Computed values

Task: estimate the r2SCAN+rVV10 result for tetragonal KMgSb (P4/nmm).
Answer: main component Vzz of the EFG tensor at K 0.33 ×10²¹ V/m², η of the EFG at K 0.00, magnitude of CQ(K) 0.480 MHz, position of the highest-frequency peak in the potassium NQR spectrum 0.240 MHz, main component Vzz of the EFG tensor at Mg 0.23 ×10²¹ V/m² and η of the EFG at Mg 0.00

Task: estimate the r2SCAN+U result for monoclinic Cs₃CrF₆ (C2/m).
Answer: main component Vzz of the EFG tensor at Cr -0.056 ×10²¹ V/m², η of the EFG at Cr 1, magnitude of CQ(Cr) 0.203 MHz and position of the highest-frequency peak in the chromium NQR spectrum 0.117 MHz

Q: What does r2SCAN meta-GGA give for MgZn4In (F-43m)?
A: The main component Vzz of the EFG tensor at Mg is 0.00 ×10²¹ V/m², the main component Vzz of the EFG tensor at Zn is -2.29 ×10²¹ V/m², the η of the EFG at Zn is 0.00, the magnitude of CQ(Zn) is 6.77 MHz, the position of the highest-frequency peak in the zinc NQR spectrum is 2.03 MHz and the main component Vzz of the EFG tensor at In is 0.00 ×10²¹ V/m².

Q: What does r2SCAN+rVV10 give for Cs2LiNbTe4 (Fddd)?
A: The main component Vzz of the EFG tensor at Te is 1.17 ×10²¹ V/m² and the η of the EFG at Te is 0.88.

Task: estimate the r2SCAN meta-GGA result for Mg2Ta2O7 (P-1).
Answer: main component Vzz of the EFG tensor at Mg 1.86 ×10²¹ V/m², η of the EFG at Mg 0.75, magnitude of CQ(Mg) 8.95 MHz, position of the highest-frequency peak in the magnesium NQR spectrum 2.47 MHz, main component Vzz of the EFG tensor at Ta -9.34 ×10²¹ V/m² and η of the EFG at Ta 0.86

Q: What does r2SCAN+rVV10 give for SrEuI2F2 (P4mm)?
A: The main component Vzz of the EFG tensor at Sr is 3.71 ×10²¹ V/m², the η of the EFG at Sr is 0.00, the magnitude of CQ(Sr) is 27.3 MHz, the position of the highest-frequency peak in the strontium NQR spectrum is 4.56 MHz, the main component Vzz of the EFG tensor at Eu is 8.23 ×10²¹ V/m² and the η of the EFG at Eu is 0.00.

Q: What does r2SCAN meta-GGA give for rhombohedral Hf₃Zr₃TiN₈ (R3̄m)?
A: The main component Vzz of the EFG tensor at Hf is -4.63 ×10²¹ V/m², the η of the EFG at Hf is 0.93, the magnitude of CQ(Hf) is 377 MHz, the position of the highest-frequency peak in the hafnium NQR spectrum is 73.3 MHz, the main component Vzz of the EFG tensor at Zr is -2.03 ×10²¹ V/m² and the η of the EFG at Zr is 0.58.

Q: What does r2SCAN+rVV10 give for monoclinic NaTlZn₂Br₆ (C2/c)?
A: The main component Vzz of the EFG tensor at Na is -0.89 ×10²¹ V/m², the η of the EFG at Na is 0.01, the magnitude of CQ(Na) is 2.25 MHz, the position of the highest-frequency peak in the sodium NQR spectrum is 1.12 MHz, the main component Vzz of the EFG tensor at Tl is 7.25 ×10²¹ V/m² and the η of the EFG at Tl is 0.61.

Q: What does r2SCAN meta-GGA give for monoclinic Zn₂In₂Sn (P2/m)?
A: The main component Vzz of the EFG tensor at Zn is 4.28 ×10²¹ V/m², the η of the EFG at Zn is 0.31, the magnitude of CQ(Zn) is 12.6 MHz, the position of the highest-frequency peak in the zinc NQR spectrum is 3.72 MHz, the main component Vzz of the EFG tensor at In is -1.05 ×10²¹ V/m² and the η of the EFG at In is 0.25.

Task: estimate the r2SCAN+U result for orthorhombic CsMgPuF₆ (Imma).
Answer: main component Vzz of the EFG tensor at Cs -5.97 ×10²¹ V/m², η of the EFG at Cs 0.66, magnitude of CQ(Cs) 0.495 MHz, position of the highest-frequency peak in the cesium NQR spectrum 0.101 MHz, main component Vzz of the EFG tensor at Mg 1.45 ×10²¹ V/m² and η of the EFG at Mg 0.40

Task: estimate the r2SCAN+U result for monoclinic Cs₂SrCo₃F₁₂ (C2/m).
Answer: main component Vzz of the EFG tensor at Cs -3.05 ×10²¹ V/m², η of the EFG at Cs 0.76, magnitude of CQ(Cs) 0.253 MHz, position of the highest-frequency peak in the cesium NQR spectrum 0.051 MHz, main component Vzz of the EFG tensor at Sr -7.67 ×10²¹ V/m² and η of the EFG at Sr 0.76

Task: estimate the r2SCAN meta-GGA result for orthorhombic NaMnS₂ (Pmn2₁).
Answer: main component Vzz of the EFG tensor at Na 0.50 ×10²¹ V/m², η of the EFG at Na 0.17, magnitude of CQ(Na) 1.25 MHz, position of the highest-frequency peak in the sodium NQR spectrum 0.629 MHz, main component Vzz of the EFG tensor at Mn 1.23 ×10²¹ V/m² and η of the EFG at Mn 0.69

Q: What does r2SCAN meta-GGA give for tetragonal NiZnGe (P4/nmm)?
A: The main component Vzz of the EFG tensor at Ni is 0.49 ×10²¹ V/m², the η of the EFG at Ni is 0.00, the magnitude of CQ(Ni) is 1.93 MHz, the position of the highest-frequency peak in the nickel NQR spectrum is 0.964 MHz, the main component Vzz of the EFG tensor at Zn is -3.91 ×10²¹ V/m² and the η of the EFG at Zn is 0.00.

Task: estimate the r2SCAN+U+rVV10 result for Cs2AgNiCl6 (I4/mmm).
Answer: main component Vzz of the EFG tensor at Ni -6.22 ×10²¹ V/m², η of the EFG at Ni 0.00, magnitude of CQ(Ni) 24.4 MHz and position of the highest-frequency peak in the nickel NQR spectrum 12.2 MHz

Q: What does r2SCAN meta-GGA give for Rb3IO4 (Imm2)?
A: The main component Vzz of the EFG tensor at I is -43.1 ×10²¹ V/m², the η of the EFG at I is 0.15, the magnitude of CQ(I) is 717 MHz and the position of the highest-frequency peak in the iodine NQR spectrum is 214 MHz.

Q: What does r2SCAN meta-GGA give for orthorhombic K₂LiTiP₂ (Ibam)?
A: The main component Vzz of the EFG tensor at P is 3.31 ×10²¹ V/m² and the η of the EFG at P is 0.36.